DFT results

Mo4AlSe8 (F-43m), initial space group F-43m; SCAN; net spin moment: 0.1 μB per atom
vanadium(III) oxybromide, two-dimensional structure, cell parameters taken from TiOBr; HSE; net spin moment: 0.7 μB per atom
Cs2Li3VO4 (Ibam); r²SCAN; net spin moment: 0.2 μB per atom
TlFeO3 (R-3c), -2% biaxial strain in the (10-10) plane; revTPSS; net spin moment: 0.6 μB per atom
monoclinic nickel tungstate; B3LYP (remark: not the ground state); net spin moment: 0.3 μB per atom
γ′-tetranickel nitride, under biaxial strain of +1% in the (110) plane, other dimensions fixed; r²SCAN; net spin moment: 0.4 μB per atom
Bi2Mn2O3Se2 (I4/mmm); DFT-LDA (remark: not the ground state); net spin moment: 0.9 μB per atom
PbCaFeTaO6 (F-43m), at 9 gigapascals; GGA-PBE (remark: doubtful); net spin moment: 0.1 μB per atom
Fe2Mn2Ni (I4mm); vdW-DF-cx (remark: not the ground state); net spin moment: 1.5 μB per atom
Ge2VBiS5 (P3m1), at 6 gigapascals; r2SCAN+rVV10; net spin moment: 0.2 μB per atom
NiCu9 (P-6m2), uniaxial strain ∥ [11-20]: +2%; GGA-PBEsol; net spin moment: 0.0 μB per atom
ScTiCu2 (P4/mmm); DFT-LDA; net spin moment: 0.1 μB per atom
tetragonal FeTe (P4/nmm); r2SCAN+rVV10; net spin moment: 1.3 μB per atom
TiVO4 (Cmmm), -1.6% biaxial strain in the (100) plane; GGA-PBE; net spin moment: 0.2 μB per atom
Fe8Ni8Ga6Si7 (Fm-3m); GGA-PBE; net spin moment: 0.4 μB per atom
AgFeO2 (Cmcm); r²SCAN; net spin moment: 0.0 μB per atom